Computed values

HSEsol run on tetragonal MgPd7As2Te2 in No. 139, Cl dopant on a Te site, 1-in-4 replacement finished: electronic DOS in a window of about ±0.4 eV centered on the Fermi energy = 0.354 states/eV per atom
r2SCAN+SOC run on hexagonal TiIrGe in No. 187, neutral interstitial C, supercell of 36 atoms finished: electronic DOS in a window of about ±0.4 eV centered on the Fermi energy = 0.539 states/eV per atom